Si₅Ge₃Sn₂ in R3m, biaxial ε∥ = +1.5%, (0001) plane by AM05 -> DOS near EF (about ±0.2 eV) 0.055 states/eV per atom